ordered Cs0.5Rb0.5O (C222_1), C2-ordered, unlike-pair fraction 75% by TPSS (remark: doubtful: it includes the strain energy of another functional's geometry) → relative energy vs. C2/c ordering 0.385 meV per atom